compound; case; functional; remark; binding energy of occupied level 19 (counted from the highest, with levels of like energy grouped) [eV]; binding energy of occupied level 20 (counted from the highest, with levels of like energy grouped) [eV]; binding energy of occupied level 21 (counted from the highest, with levels of like energy grouped) [eV]; binding energy of occupied level 22 (counted from the highest, with levels of like energy grouped) [eV]
gaseous RhCp(PF3); name: (cyclopentadienyl)(trifluorophosphine)rhodium; G0W0@ωB97X-D3(BJ)//ωB97X-D3(BJ); "not checked against measurements; a ground state's spin is unsure"; 22.9; 27.2; 37.6; 39.1